At the DFT (r2SCAN) level, trigonal As4Cu4Sr3 (space group P-3m1, No. 164) shows an interband ε2 (0.5 eV) of 19, an interband ε2 (0.75 eV) of 9.1, an interband ε2 (1 eV) of 6.0, an interband ε2 (1.25 eV) of 5.9, an interband ε2 (1.5 eV) of 8.6 and an interband ε2 (2 eV) of 9.7. According to DFT (r2SCAN), monoclinic Ag3In2La (space group C2/m, No. 12) has an interband ε2 (0.5 eV) of 68, an interband ε2 (0.75 eV) of 55, an interband ε2 (1 eV) of 45, an interband ε2 (1.25 eV) of 35, an interband ε2 (1.5 eV) of 32 and an interband ε2 (2 eV) of 21. At the DFT (r2SCAN) level, rhombohedral SSc2Se (space group R-3m, No. 166) shows an interband ε2 (3 eV) of 1.7 and an interband ε2 (5 eV) of 7.2. According to DFT (r2SCAN), monoclinic Ca4InPt (space group C2/c, No. 15) has an interband ε2 (0.5 eV) of 55, an interband ε2 (0.75 eV) of 47, an interband ε2 (1 eV) of 36, an interband ε2 (1.25 eV) of 24, an interband ε2 (1.5 eV) of 19 and an interband ε2 (2 eV) of 11. At the DFT (r2SCAN) level, monoclinic Ag5Au7 (space group C2/m, No. 12) shows an interband ε2 (3 eV) of 6.3 and an interband ε2 (5 eV) of 4.4. According to DFT (r2SCAN), rhombohedral CSc8Se3Te4 (space group R-3m, No. 166) has an interband ε2 (0.5 eV) of 30, an interband ε2 (0.75 eV) of 27, an interband ε2 (1 eV) of 18, an interband ε2 (1.25 eV) of 12, an interband ε2 (1.5 eV) of 12 and an interband ε2 (2 eV) of 6.8. At the r2SCAN+rVV10 level, monoclinic Se2TeZr (space group P2_1/m, No. 11) shows an interband ε2 (0.5 eV) of 0.66, an interband ε2 (0.75 eV) of 2.6, an interband ε2 (1 eV) of 3.5, an interband ε2 (1.25 eV) of 7.4, an interband ε2 (1.5 eV) of 11 and an interband ε2 (2 eV) of 12. According to DFT (r2SCAN), orthorhombic AuCa6Ni2 (space group Immm, No. 71) has an interband ε2 (0.5 eV) of 68, an interband ε2 (0.75 eV) of 57, an interband ε2 (1 eV) of 30, an interband ε2 (1.25 eV) of 20, an interband ε2 (1.5 eV) of 17 and an interband ε2 (2 eV) of 9.7.